Relaxed structures from a DFT study of an adlayer of IrCp on Ir(100)

They can include metastable forms and reference structures, such as a clean host or a free molecule. Learned potentials proposed many of the starting structures, and made any amorphous part.

A slab (C25H25Ir85), relaxed in rev-vdW-DF2 with the first 48 atoms held:
135
Lattice="10.9144 0 0 0 10.9144 0 0 0 27.5" pbc="T T F"
Ir 0 0 6
Ir 2.729 0 6
Ir 5.457 0 6
Ir 8.186 0 6
Ir 0 2.729 6
Ir 2.729 2.729 6
Ir 5.457 2.729 6
Ir 8.186 2.729 6
Ir 0 5.457 6
Ir 2.729 5.457 6
Ir 5.457 5.457 6
Ir 8.186 5.457 6
Ir 0 8.186 6
Ir 2.729 8.186 6
Ir 5.457 8.186 6
Ir 8.186 8.186 6
Ir 1.364 1.364 7.929
Ir 4.093 1.364 7.929
Ir 6.822 1.364 7.929
Ir 9.55 1.364 7.929
Ir 1.364 4.093 7.929
Ir 4.093 4.093 7.929
Ir 6.822 4.093 7.929
Ir 9.55 4.093 7.929
Ir 1.364 6.822 7.929
Ir 4.093 6.822 7.929
Ir 6.822 6.822 7.929
Ir 9.55 6.822 7.929
Ir 1.364 9.55 7.929
Ir 4.093 9.55 7.929
Ir 6.822 9.55 7.929
Ir 9.55 9.55 7.929
Ir 0 0 9.859
Ir 2.729 0 9.859
Ir 5.457 0 9.859
Ir 8.186 0 9.859
Ir 0 2.729 9.859
Ir 2.729 2.729 9.859
Ir 5.457 2.729 9.859
Ir 8.186 2.729 9.859
Ir 0 5.457 9.859
Ir 2.729 5.457 9.859
Ir 5.457 5.457 9.859
Ir 8.186 5.457 9.859
Ir 0 8.186 9.859
Ir 2.729 8.186 9.859
Ir 5.457 8.186 9.859
Ir 8.186 8.186 9.859
Ir 1.369 1.363 11.797
Ir 4.094 1.376 11.805
Ir 6.819 1.368 11.819
Ir 9.58 1.373 11.837
Ir 1.348 4.095 11.842
Ir 4.109 4.091 11.804
Ir 6.821 4.098 11.805
Ir 9.538 4.081 11.798
Ir 1.359 6.819 11.8
Ir 4.073 6.807 11.803
Ir 6.798 6.837 11.807
Ir 9.563 6.801 11.816
Ir 4.109 9.544 11.794
Ir 9.547 9.545 11.809
Ir 1.358 9.552 11.828
Ir 6.824 9.554 11.796
Ir 8.2 0.014 13.641
Ir 2.734 2.745 13.647
Ir 2.748 8.187 13.641
Ir 2.748 10.898 13.644
Ir 0.022 0.012 13.707
Ir 5.448 2.732 13.682
Ir 8.141 2.702 13.728
Ir 2.719 5.471 13.688
Ir 5.453 5.455 13.669
Ir 8.155 5.509 13.696
Ir 5.446 8.201 13.684
Ir 8.18 8.188 13.66
Ir 10.901 8.173 13.665
Ir 5.443 10.907 13.671
Ir 0.045 2.689 13.787
Ir 0.006 5.453 13.759
Ir 9.494 4.122 15.409
Ir 6.838 9.556 15.437
Ir 1.57 1.334 15.527
Ir 1.394 6.884 15.487
Ir 6.827 4.235 15.588
H 4.294 4.546 16.076
H 4.252 2.025 16.189
H 1.282 9.532 16.308
H 8.067 0.957 16.539
H 5.421 6.922 16.456
C 3.338 1.743 16.713
H 3.642 8.222 16.679
H 9.416 9.586 16.691
C 1.415 8.573 16.795
H 3.501 10.425 16.812
C 7.67 0.034 16.93
C 5.053 4.737 16.853
H 2.312 3.719 17.037
C 2.662 7.872 16.986
C 8.377 9.703 16.984
C 2.941 0.408 17.055
H 9.696 1.778 17.137
C 2.3 2.639 17.158
C 9.279 2.776 17.225
C 5.309 6.14 17.206
C 0.362 7.732 17.293
H 10.221 7.969 17.311
C 6.316 10.719 17.316
H 5.533 0.553 17.358
C 7.883 3.106 17.444
C 10.072 3.965 17.408
C 9.13 5.059 17.367
C 7.444 8.685 17.389
H 0.229 4.017 17.538
H 9.369 6.109 17.485
H 7.64 7.625 17.518
C 7.781 4.525 17.569
C 2.358 6.602 17.57
C 6.168 9.325 17.587
C 1.687 0.487 17.735
C 1.308 1.849 17.819
H 7.122 2.405 17.775
H 3.064 5.827 17.839
C 0.958 6.534 17.779
H 5.254 8.839 17.911
C 4.917 4.051 18.144
H 7.08 5.026 18.224
H 1.124 10.575 18.156
H 4.713 2.994 18.285
H 0.443 5.727 18.28
H 0.436 2.201 18.352
C 5.365 6.256 18.578
C 5.107 4.959 19.157
H 5.568 7.153 19.159
H 5.086 4.741 20.225

A slab (C25H25Ir85), relaxed in rev-vdW-DF2 with the first 48 atoms held:
135
Lattice="10.9144 0 0 0 10.9144 0 0 0 27.5" pbc="T T F"
Ir 0 0 6
Ir 2.729 0 6
Ir 5.457 0 6
Ir 8.186 0 6
Ir 0 2.729 6
Ir 2.729 2.729 6
Ir 5.457 2.729 6
Ir 8.186 2.729 6
Ir 0 5.457 6
Ir 2.729 5.457 6
Ir 5.457 5.457 6
Ir 8.186 5.457 6
Ir 0 8.186 6
Ir 2.729 8.186 6
Ir 5.457 8.186 6
Ir 8.186 8.186 6
Ir 1.364 1.364 7.929
Ir 4.093 1.364 7.929
Ir 6.822 1.364 7.929
Ir 9.55 1.364 7.929
Ir 1.364 4.093 7.929
Ir 4.093 4.093 7.929
Ir 6.822 4.093 7.929
Ir 9.55 4.093 7.929
Ir 1.364 6.822 7.929
Ir 4.093 6.822 7.929
Ir 6.822 6.822 7.929
Ir 9.55 6.822 7.929
Ir 1.364 9.55 7.929
Ir 4.093 9.55 7.929
Ir 6.822 9.55 7.929
Ir 9.55 9.55 7.929
Ir 0 0 9.859
Ir 2.729 0 9.859
Ir 5.457 0 9.859
Ir 8.186 0 9.859
Ir 0 2.729 9.859
Ir 2.729 2.729 9.859
Ir 5.457 2.729 9.859
Ir 8.186 2.729 9.859
Ir 0 5.457 9.859
Ir 2.729 5.457 9.859
Ir 5.457 5.457 9.859
Ir 8.186 5.457 9.859
Ir 0 8.186 9.859
Ir 2.729 8.186 9.859
Ir 5.457 8.186 9.859
Ir 8.186 8.186 9.859
Ir 1.37 1.367 11.794
Ir 4.089 1.368 11.809
Ir 6.82 1.365 11.818
Ir 9.571 1.37 11.785
Ir 1.375 4.098 11.817
Ir 4.125 4.089 11.819
Ir 6.81 4.096 11.805
Ir 9.539 4.103 11.792
Ir 1.352 6.835 11.815
Ir 4.081 6.818 11.796
Ir 6.812 6.817 11.831
Ir 9.569 6.823 11.816
Ir 4.104 9.55 11.816
Ir 9.54 9.539 11.82
Ir 1.364 9.557 11.833
Ir 6.807 9.55 11.804
Ir 8.209 2.712 13.623
Ir 2.737 0.013 13.676
Ir 5.458 0.014 13.681
Ir 8.196 0.01 13.667
Ir 10.907 0.041 13.667
Ir 2.735 2.716 13.669
Ir 5.478 2.743 13.705
Ir 10.904 2.717 13.669
Ir 2.695 5.401 13.704
Ir 10.888 5.406 13.659
Ir 8.185 5.456 13.655
Ir 2.745 8.222 13.713
Ir 5.457 8.192 13.735
Ir 8.15 8.202 13.658
Ir 10.86 8.241 13.728
Ir 5.478 5.43 13.773
Ir 4.037 6.773 15.418
Ir 1.355 1.381 15.478
Ir 6.998 4.059 15.512
Ir 1.392 6.691 15.5
Ir 6.862 9.604 15.486
C 10.58 8.496 15.874
H 9.294 6.633 16.006
H 9.864 9.329 15.951
C 10.204 7.13 16.341
H 1.692 9.424 16.265
H 8.43 1.769 16.37
H 9.706 4.145 16.405
C 1.024 8.599 16.477
C 8.049 2.677 16.83
C 8.723 3.951 16.833
H 3.379 4.244 16.87
H 4.451 8.874 16.904
H 1.351 3.797 17.049
H 3.637 2.29 17.053
H 5.28 5.982 17.052
C 5.469 9.189 17.125
H 5.257 0.486 17.206
C 2.624 1.93 17.207
C 1.419 2.724 17.2
H 6.639 7.255 17.157
C 6.622 8.332 17.251
C 5.904 10.536 17.301
C 2.25 0.567 17.417
C 0.317 1.833 17.42
C 0.157 6.662 17.37
C 0.828 0.51 17.546
H 10.192 2.118 17.511
C 6.774 2.861 17.461
C 7.851 4.9 17.468
C 4.266 6.198 17.457
C 1.234 7.603 17.485
C 7.753 9.162 17.525
C 7.314 10.519 17.548
H 2.934 10.639 17.464
H 6.017 2.109 17.63
C 3.476 4.979 17.659
H 8.092 5.937 17.68
H 8.766 8.817 17.711
H 0.233 10.532 17.716
H 7.943 0.458 17.765
C 6.666 4.214 17.872
H 0.036 5.757 17.963
H 2.066 7.537 18.181
H 5.835 4.626 18.435
C 4.23 6.89 18.755
C 2.982 4.963 18.938
H 4.758 7.802 19.013
H 2.352 4.194 19.383
C 3.469 6.143 19.62
H 3.27 6.39 20.663

A slab (C30H30Ir86), relaxed in rev-vdW-DF2 with the first 48 atoms held:
146
Lattice="10.9144 0 0 0 10.9144 0 0 0 27.5" pbc="T T F"
Ir 0 0 6
Ir 2.729 0 6
Ir 5.457 0 6
Ir 8.186 0 6
Ir 0 2.729 6
Ir 2.729 2.729 6
Ir 5.457 2.729 6
Ir 8.186 2.729 6
Ir 0 5.457 6
Ir 2.729 5.457 6
Ir 5.457 5.457 6
Ir 8.186 5.457 6
Ir 0 8.186 6
Ir 2.729 8.186 6
Ir 5.457 8.186 6
Ir 8.186 8.186 6
Ir 1.364 1.364 7.929
Ir 4.093 1.364 7.929
Ir 6.822 1.364 7.929
Ir 9.55 1.364 7.929
Ir 1.364 4.093 7.929
Ir 4.093 4.093 7.929
Ir 6.822 4.093 7.929
Ir 9.55 4.093 7.929
Ir 1.364 6.822 7.929
Ir 4.093 6.822 7.929
Ir 6.822 6.822 7.929
Ir 9.55 6.822 7.929
Ir 1.364 9.55 7.929
Ir 4.093 9.55 7.929
Ir 6.822 9.55 7.929
Ir 9.55 9.55 7.929
Ir 0 0 9.859
Ir 2.729 0 9.859
Ir 5.457 0 9.859
Ir 8.186 0 9.859
Ir 0 2.729 9.859
Ir 2.729 2.729 9.859
Ir 5.457 2.729 9.859
Ir 8.186 2.729 9.859
Ir 0 5.457 9.859
Ir 2.729 5.457 9.859
Ir 5.457 5.457 9.859
Ir 8.186 5.457 9.859
Ir 0 8.186 9.859
Ir 2.729 8.186 9.859
Ir 5.457 8.186 9.859
Ir 8.186 8.186 9.859
Ir 1.351 1.373 11.804
Ir 4.078 1.374 11.78
Ir 6.839 1.379 11.828
Ir 9.539 1.367 11.796
Ir 1.363 4.097 11.799
Ir 4.097 4.098 11.822
Ir 6.82 4.089 11.799
Ir 9.555 4.088 11.822
Ir 1.382 6.807 11.829
Ir 4.081 6.819 11.796
Ir 6.808 6.813 11.804
Ir 9.536 6.812 11.78
Ir 1.383 9.54 11.824
Ir 4.104 9.538 11.813
Ir 6.841 9.56 11.824
Ir 9.561 9.562 11.813
Ir 5.495 8.192 13.644
Ir 0.038 10.908 13.644
Ir 2.722 0.035 13.663
Ir 5.452 0.008 13.66
Ir 2.739 2.715 13.72
Ir 10.878 2.713 13.718
Ir 5.465 2.761 13.742
Ir 8.155 2.767 13.742
Ir 0.008 5.425 13.742
Ir 2.698 5.419 13.742
Ir 5.42 5.473 13.718
Ir 8.196 5.471 13.72
Ir 2.689 8.246 13.726
Ir 8.179 8.15 13.663
Ir 10.909 8.177 13.66
Ir 8.147 10.854 13.726
Ir 4.194 1.254 15.432
Ir 9.651 6.932 15.432
Ir 9.628 1.418 15.495
Ir 1.355 4.02 15.49
Ir 6.812 4.165 15.489
Ir 4.171 6.768 15.495
C 2.547 8.686 15.823
H 10.064 9.473 15.849
H 4.607 9.626 15.85
C 8.004 10.414 15.822
H 1.847 9.529 15.975
H 7.304 9.571 15.974
C 3.98 8.829 16.232
C 9.437 10.271 16.231
H 6.807 1.373 16.302
H 1.35 6.812 16.302
H 1.491 1.51 16.396
H 6.946 6.674 16.398
C 7.72 0.81 16.476
C 2.263 7.375 16.477
H 3.732 3.16 16.555
H 9.188 5.025 16.555
C 1.571 2.455 16.938
C 7.027 5.729 16.94
C 2.767 3.274 17.07
C 8.223 4.91 17.072
H 10.823 8.334 17.205
H 5.367 10.767 17.206
C 9.771 0.197 17.329
C 4.315 7.988 17.33
C 4.641 0.65 17.437
C 10.097 7.536 17.437
C 8.673 1.104 17.487
C 3.216 7.081 17.487
H 8.193 8.757 17.812
H 2.738 10.343 17.816
H 10.683 0.16 17.923
H 5.227 8.025 17.923
C 0.723 2.822 18.043
C 6.181 5.364 18.047
H 6.136 2.226 18.128
H 0.678 5.963 18.132
C 3.425 0.197 18.16
H 8.576 1.891 18.224
H 10.645 2.426 18.221
H 5.189 5.759 18.227
H 3.119 6.294 18.224
C 8.88 7.99 18.158
C 5.223 1.677 18.33
C 2.657 3.976 18.307
C 8.116 4.21 18.309
C 10.679 6.512 18.333
H 8.921 3.639 18.761
H 3.461 4.547 18.76
C 1.405 3.717 18.879
C 6.865 4.47 18.883
C 3.32 0.89 19.332
C 8.775 7.299 19.332
C 4.436 1.804 19.439
C 9.892 6.386 19.442
H 6.48 4.034 19.803
H 1.018 4.154 19.798
H 2.527 0.78 20.071
H 7.98 7.411 20.07
H 4.612 2.477 20.279
H 10.067 5.715 20.283

A slab (C30H30Ir86), relaxed in rev-vdW-DF2 with the first 48 atoms held:
146
Lattice="10.9144 0 0 0 10.9144 0 0 0 27.5" pbc="T T F"
Ir 0 0 6
Ir 2.729 0 6
Ir 5.457 0 6
Ir 8.186 0 6
Ir 0 2.729 6
Ir 2.729 2.729 6
Ir 5.457 2.729 6
Ir 8.186 2.729 6
Ir 0 5.457 6
Ir 2.729 5.457 6
Ir 5.457 5.457 6
Ir 8.186 5.457 6
Ir 0 8.186 6
Ir 2.729 8.186 6
Ir 5.457 8.186 6
Ir 8.186 8.186 6
Ir 1.364 1.364 7.929
Ir 4.093 1.364 7.929
Ir 6.822 1.364 7.929
Ir 9.55 1.364 7.929
Ir 1.364 4.093 7.929
Ir 4.093 4.093 7.929
Ir 6.822 4.093 7.929
Ir 9.55 4.093 7.929
Ir 1.364 6.822 7.929
Ir 4.093 6.822 7.929
Ir 6.822 6.822 7.929
Ir 9.55 6.822 7.929
Ir 1.364 9.55 7.929
Ir 4.093 9.55 7.929
Ir 6.822 9.55 7.929
Ir 9.55 9.55 7.929
Ir 0 0 9.859
Ir 2.729 0 9.859
Ir 5.457 0 9.859
Ir 8.186 0 9.859
Ir 0 2.729 9.859
Ir 2.729 2.729 9.859
Ir 5.457 2.729 9.859
Ir 8.186 2.729 9.859
Ir 0 5.457 9.859
Ir 2.729 5.457 9.859
Ir 5.457 5.457 9.859
Ir 8.186 5.457 9.859
Ir 0 8.186 9.859
Ir 2.729 8.186 9.859
Ir 5.457 8.186 9.859
Ir 8.186 8.186 9.859
Ir 1.342 1.381 11.828
Ir 4.097 1.37 11.781
Ir 6.828 1.376 11.799
Ir 9.542 1.38 11.786
Ir 1.371 4.104 11.807
Ir 4.089 4.094 11.812
Ir 6.827 4.089 11.788
Ir 9.573 4.084 11.84
Ir 1.372 6.823 11.841
Ir 4.093 6.826 11.793
Ir 6.82 6.815 11.8
Ir 9.542 6.815 11.793
Ir 1.376 9.54 11.828
Ir 4.087 9.542 11.813
Ir 6.807 9.541 11.795
Ir 9.561 9.56 11.791
Ir 5.488 8.185 13.648
Ir 8.165 10.899 13.603
Ir 10.888 0.018 13.672
Ir 2.705 0.06 13.66
Ir 2.733 2.731 13.724
Ir 5.451 2.725 13.725
Ir 8.191 2.72 13.749
Ir 8.22 5.441 13.74
Ir 2.734 5.461 13.722
Ir 5.471 5.455 13.692
Ir 8.164 8.212 13.657
Ir 10.901 8.206 13.685
Ir 5.478 10.903 13.678
Ir 10.899 2.71 13.784
Ir 0.026 5.445 13.754
Ir 2.67 8.25 13.787
Ir 4.179 1.271 15.427
Ir 6.786 4.152 15.422
Ir 4.167 6.771 15.428
Ir 9.493 6.926 15.395
Ir 9.441 1.219 15.515
Ir 1.408 4.077 15.513
H 2.379 10.105 15.72
C 2.637 9.023 15.804
H 4.871 9.338 15.986
H 8.099 9.719 16.144
C 4.026 8.71 16.262
H 6.735 1.071 16.368
H 9.572 8.562 16.673
C 8.454 10.583 16.688
C 7.716 0.89 16.8
H 6.537 5.993 16.816
H 0.7 8.391 16.762
C 1.783 8.351 16.802
H 6.924 8.119 16.96
H 1.232 1.68 17.067
C 1.377 2.741 17.222
H 3.628 2.955 17.152
C 2.643 3.405 17.243
H 5.169 10.738 17.237
C 6.782 5.037 17.336
C 9.141 7.74 17.306
C 9.728 10.782 17.323
H 10.203 3.588 17.416
C 0.357 3.746 17.398
C 2.413 4.797 17.414
H 9.034 5.219 17.384
H 3.194 5.548 17.444
C 3.959 7.85 17.402
H 10.541 10.073 17.427
C 4.492 0.661 17.472
C 8.514 1.823 17.527
C 1.004 5.017 17.504
H 0.497 5.966 17.622
C 7.726 7.968 17.683
H 8.226 2.827 17.818
C 2.546 7.74 17.753
H 2.528 10.438 17.78
C 9.74 1.181 17.861
C 8.126 4.991 17.933
C 3.23 0.268 18.139
H 4.778 7.646 18.094
H 6.053 2.127 18.261
C 5.099 1.636 18.405
H 4.79 4.694 18.386
H 10.538 1.6 18.462
C 5.872 4.733 18.452
H 2.182 7.223 18.64
C 9.849 7.636 18.595
H 0.009 7.562 18.728
C 7.623 7.98 19.045
C 3.114 0.959 19.315
C 8.019 4.678 19.259
C 4.272 1.806 19.48
C 6.616 4.528 19.583
C 8.941 7.785 19.608
H 6.709 8.12 19.621
H 2.287 0.876 20.022
H 8.845 4.578 19.963
H 4.453 2.47 20.325
H 6.226 4.292 20.573
H 9.174 7.783 20.672

A slab (C30H30Ir86), relaxed in rev-vdW-DF2 with the first 48 atoms held:
146
Lattice="10.9144 0 0 0 10.9144 0 0 0 27.5" pbc="T T F"
Ir 0 0 6
Ir 2.729 0 6
Ir 5.457 0 6
Ir 8.186 0 6
Ir 0 2.729 6
Ir 2.729 2.729 6
Ir 5.457 2.729 6
Ir 8.186 2.729 6
Ir 0 5.457 6
Ir 2.729 5.457 6
Ir 5.457 5.457 6
Ir 8.186 5.457 6
Ir 0 8.186 6
Ir 2.729 8.186 6
Ir 5.457 8.186 6
Ir 8.186 8.186 6
Ir 1.364 1.364 7.929
Ir 4.093 1.364 7.929
Ir 6.822 1.364 7.929
Ir 9.55 1.364 7.929
Ir 1.364 4.093 7.929
Ir 4.093 4.093 7.929
Ir 6.822 4.093 7.929
Ir 9.55 4.093 7.929
Ir 1.364 6.822 7.929
Ir 4.093 6.822 7.929
Ir 6.822 6.822 7.929
Ir 9.55 6.822 7.929
Ir 1.364 9.55 7.929
Ir 4.093 9.55 7.929
Ir 6.822 9.55 7.929
Ir 9.55 9.55 7.929
Ir 0 0 9.859
Ir 2.729 0 9.859
Ir 5.457 0 9.859
Ir 8.186 0 9.859
Ir 0 2.729 9.859
Ir 2.729 2.729 9.859
Ir 5.457 2.729 9.859
Ir 8.186 2.729 9.859
Ir 0 5.457 9.859
Ir 2.729 5.457 9.859
Ir 5.457 5.457 9.859
Ir 8.186 5.457 9.859
Ir 0 8.186 9.859
Ir 2.729 8.186 9.859
Ir 5.457 8.186 9.859
Ir 8.186 8.186 9.859
Ir 9.529 1.348 11.819
Ir 1.355 1.368 11.793
Ir 4.084 1.363 11.821
Ir 6.843 1.353 11.798
Ir 1.386 4.093 11.842
Ir 4.101 4.087 11.78
Ir 6.833 4.091 11.799
Ir 9.553 4.079 11.788
Ir 1.369 6.835 11.818
Ir 4.065 6.808 11.833
Ir 6.829 6.809 11.767
Ir 9.565 6.808 11.792
Ir 1.354 9.562 11.844
Ir 4.098 9.554 11.821
Ir 6.833 9.571 11.805
Ir 9.519 9.551 11.818
Ir 5.492 0.016 13.65
Ir 0.005 2.722 13.648
Ir 5.448 2.72 13.62
Ir 8.184 8.127 13.625
Ir 5.472 8.211 13.608
Ir 10.853 0.023 13.655
Ir 2.696 0.068 13.676
Ir 8.19 2.747 13.651
Ir 8.218 5.388 13.697
Ir 0.02 5.455 13.728
Ir 5.448 5.452 13.664
Ir 10.851 8.217 13.68
Ir 2.779 8.271 13.726
Ir 2.744 2.746 13.795
Ir 2.748 5.416 13.75
Ir 7.794 0.645 14.779
H 7.967 9.556 15.029
Ir 6.778 6.764 15.388
Ir 1.309 1.354 15.524
Ir 4.257 4.053 15.526
Ir 1.323 6.793 15.505
Ir 9.497 6.77 15.623
C 2.945 8.76 15.818
H 0.843 9.578 15.912
H 3.599 9.644 15.949
H 6.684 2.647 16.223
H 4.275 6.966 16.218
C 7.851 9.423 16.188
C 1.523 8.814 16.266
H 10.749 4.637 16.372
C 3.331 7.462 16.436
H 9.812 2.544 16.547
C 6.657 8.57 16.511
H 5.661 9.013 16.528
H 8.239 4.042 16.611
C 5.878 3.195 16.706
C 9.033 8.631 16.7
C 10.693 2.047 16.931
H 9.985 9.114 16.881
H 10.016 10.866 16.851
H 4.348 1.601 16.951
H 6.737 5.232 16.979
C 10.813 0.636 17.099
C 4.622 2.639 17.112
C 5.887 4.564 17.087
C 10.111 5.118 17.119
Ir 7.554 0.321 17.181
C 1.026 2.634 17.311
H 1.271 3.685 17.257
C 8.821 4.508 17.399
C 2.415 7.066 17.445
C 7.084 7.504 17.376
C 1.276 7.93 17.365
C 8.551 7.56 17.503
C 1.185 0.353 17.638
C 4.666 4.873 17.726
C 1.882 1.574 17.762
C 3.872 3.698 17.755
H 1.578 10.305 17.941
H 0.406 7.897 18.014
H 2.524 6.234 18.131
H 6.462 7.023 18.136
H 2.855 1.65 18.22
H 4.423 5.833 18.165
H 2.924 3.637 18.27
C 10.658 5.44 18.441
H 9.075 7.123 18.352
C 8.561 4.58 18.748
H 0.735 5.814 18.658
H 6.5 2.592 18.94
H 5.13 0.254 18.955
C 6.211 0.365 19.01
C 6.938 1.605 18.998
H 9.131 2.032 19.044
C 8.325 1.304 19.051
H 6.912 9.162 19.21
C 7.149 10.22 19.166
H 9.395 10.236 19.24
C 8.462 10.786 19.151
H 7.65 4.278 19.262
C 9.722 5.135 19.398
H 9.837 5.274 20.474
